Computed values

Q: What does PBE+D3(BJ) give for LaSi₂Ge₂ in P3̄m1, no. 164 (remark: doubtful: it includes the strain energy of another functional's geometry)?
A: The formation energy is -0.29 eV/atom.

Task: estimate the r²SCAN result for CaNi2Si2 in I4/mmm.
Answer: V/N 15.1 Å³ per atom